Simulation summary

DFT-PBEsol gives V₅Pd (Cmmm, no. 65) (remark: without LO-TO splitting) a top zone-centre optical mode of 291 cm⁻¹.
DFT-PBEsol predicts that LiSr₂NSe (P4/mmm, no. 123) (remark: without LO-TO splitting) has a top zone-centre optical mode of 532 cm⁻¹.